orthorhombic Al2 Ga1 Lu1 N4 [Pmm2, no. 25] was studied in PET-MAD-S 1.6 (machine-learned potential), where its G_VRH equals 80.38 GPa, its Hill Young's modulus E_H equals 209.8 GPa, its Hill-averaged Poisson ratio equals 0.305, its isotropic aggregate V_P equals 6.833 km s⁻¹, its transverse acoustic velocity v_T in polycrystalline form equals 3.618 km s⁻¹ and its Debye temperature Θ_D from the average sound velocity equals 526.0 K.